Simulation summary

- La$_8$GeP$_5$ in I$\bar{4}$, #82: r2SCAN+rVV10 magnetisation μ$_{0M}$ 0.018 T, DOS spin polarization at E$_F$ -1 %
- Ba2ZnMoO6 in Fm-3m: r2SCAN meta-GGA per-atom electron population of the occupied Ba(5p) states 5.9, barycentre of the filled part of the Ba 5p band referenced to the valence band edge E$_v$ -10.28 eV, per-atom electron population of the occupied Zn(3d) states 10, barycentre of the filled part of the Zn 3d band referenced to the valence band edge E$_v$ -4.31 eV, per-atom electron population of the occupied Mo(4d) states 3.4, barycentre of the filled part of the Mo 4d band referenced to the valence band edge E$_v$ -3.98 eV
- Mg$_5$Rh$_3$ in I4/mmm, #139: r2SCAN meta-GGA shear modulus 50.4 GPa, modulus of elasticity in tension 129 GPa, Poisson's coefficient ν 0.28, mass density 5.62 g/cc, B 96.5 GPa, universal anisotropy index A^U 0.79
- BaYF$_5$ in P2$_1$/m, #11: r2SCAN meta-GGA minimum Y–F interatomic distance 2.17 Å, minimum Ba–F interatomic distance 2.56 Å
- Eu$_5$Cd$_2$Sb$_5$O in Cmcm, #63: r2SCAN+rVV10 μ_O -0.11 μB
- YAgPb in P$\bar{6}$2m, #189: HSE06 hybrid DFT calculated E$_{gap}$ 0.0 eV
- Cs$_3$Li$_2$ScBr$_8$ in P$\bar{3}$m1, #164: HSE06 hybrid DFT calculated smallest direct band-gap energy E$_g$,dir 3.60 eV, bandgap calculated with spin–orbit coupling (SOC) 3.44 eV
- HfTi$_3$Al$_2$ in P$\bar{3}$m1, #164: r2SCAN meta-GGA absorption cross section per unit volume of a small sphere in water from 400 to 700 nm 13 μm²/μm³, absorption cross section per unit volume of a small sphere in water from 700 to 1350 nm 4.5 μm²/μm³
- Cu$_2$TiTe$_3$ in C2/m, #12: HSE06 + SOC effective mass of holes m$_h$ along the highest-mass direction 2.1 m_e, valence band DOS mass 0.68 m_e, VB effective density of states at 300 K 1.4e+19 per cm³
- NdCu2Si2 in No. 139: r2SCAN meta-GGA imaginary part of the dielectric constant due to interband transitions at 3 eV 14, imaginary part of the dielectric constant due to interband transitions at 5 eV 9.7
- KScCrCl6 in C2/c: r2SCAN+U+rVV10 μ_Cr 3.45 μB
- Sr$_2$Ag$_2$SeSF$_2$ in P4mm, #99: r2SCAN meta-GGA volume 20 Å³/atom
- Cs$_2$NaZrBr$_6$ in Fm$\bar{3}$m, #225: r2SCAN+rVV10 shifted to the HSE06 gap linear absorption coefficient (direct transitions, 589 nm) 5.0 per μm, ideal solar cell efficiency for a 0.5 μm thick absorber with direct absorption only 10.1 %
- A-site-ordered perovskite CaCu$_3$Mn$_4$O$_{12}$: r2SCAN+U (V$_{xx}$ − V$_{yy}$)/V$_{zz}$ at the Mn site 0.00, Mn quadrupolar coupling constant C$_Q$ (absolute value) 9.02 MHz, highest Mn NQR frequency 2.71 MHz, V$_{zz}$(O) -9.60 ×10²¹ V/m², (V$_{xx}$ − V$_{yy}$)/V$_{zz}$ at the O site 0.66, O quadrupolar coupling constant C$_Q$ (absolute value) 5.94 MHz
- calcium sulfate hemihydrate (Ca$_2$(SO$_4$)$_2$·H$_2$O) in C2, #5: HSE06 hybrid DFT calculated smallest direct band-gap energy E$_g$,dir 7.87 eV, bandgap calculated with spin–orbit coupling (SOC) 7.87 eV
- EuMg$_3$SiN$_4$ in I4$_1$/a, #88: r2SCAN meta-GGA mean net atomic charge of Eu from Bader analysis 1.41 e, mean net atomic charge of Mg from Bader analysis 1.68 e, mean net atomic charge of Si from Bader analysis 3.11 e, mean net atomic charge of N from Bader analysis -2.39 e
- TiSnBi in Fddd, #70: r2SCAN meta-GGA per-atom electron population of the occupied Bi(6s) states 1.8, barycentre of the filled part of the Bi 6s band referenced to the Fermi energy -11.22 eV, per-atom electron population of the occupied Bi(6p) states 3.2, barycentre of the filled part of the Bi 6p band referenced to the Fermi energy -3.12 eV
- corderoite (Hg$_3$S$_2$Cl$_2$): r2SCAN meta-GGA electronic band gap at the r2SCAN level without SOC 2.47 eV; vs observed: band gap 2.56 eV (indirect)
- TiRh2Ir in P4/mmm: r2SCAN meta-GGA average interband contribution to Im(ε) in the 800–2500 nm range 39
- CaIr$_4$B$_4$ in P4$_2$/n, #86: r2SCAN meta-GGA imaginary part of the dielectric constant due to interband transitions at 0.5 eV 15, imaginary part of the dielectric constant due to interband transitions at 0.75 eV 10, imaginary part of the dielectric constant due to interband transitions at 1 eV 17, imaginary part of the dielectric constant due to interband transitions at 1.25 eV 19, imaginary part of the dielectric constant due to interband transitions at 1.5 eV 16, imaginary part of the dielectric constant due to interband transitions at 2 eV 15
- Zr4Rh3Au in Imm2: r2SCAN meta-GGA average interband contribution to Im(ε) in the 800–2500 nm range 39
- Pt$_2$TaGa in P6$_3$/mmc, #194: r2SCAN meta-GGA V$_{zz}$(Ta) -25.6 ×10²¹ V/m², (V$_{xx}$ − V$_{yy}$)/V$_{zz}$ at the Ta site 0.00, Ta quadrupolar coupling constant C$_Q$ (absolute value) 1966 MHz, highest Ta NQR frequency 421 MHz, V$_{zz}$(Ga) 12.1 ×10²¹ V/m², (V$_{xx}$ − V$_{yy}$)/V$_{zz}$ at the Ga site 0.00
- Cu5O2(SeO3)2Cl2 in P21/c: r2SCAN meta-GGA minimum Se–O interatomic distance 1.69 Å, minimum Cu–O interatomic distance 1.92 Å, minimum Cu–Cl interatomic distance 2.24 Å
- KV(SO$_4$)$_2$ in C2/m, #12: r2SCAN+U V$_{zz}$(K) -1.65 ×10²¹ V/m², (V$_{xx}$ − V$_{yy}$)/V$_{zz}$ at the K site 0.09, K quadrupolar coupling constant C$_Q$ (absolute value) 2.41 MHz, highest K NQR frequency 1.20 MHz, V$_{zz}$(V) -7.35 ×10²¹ V/m², (V$_{xx}$ − V$_{yy}$)/V$_{zz}$ at the V site 0.90